Sr2SiS4 in Ama2 | r2SCAN+rVV10 shifted to the HSE06 gap | onset of direct absorption at 1 per μm: 4.61 eV | calculated onset above band gap: 0.19 eV | onset of direct absorption at 10 per μm: 4.93 eV | direct absorption at 589 nm: 0.00 per μm | efficiency of an ideal solar cell 0.5 μm thick by direct absorption: 0.0 %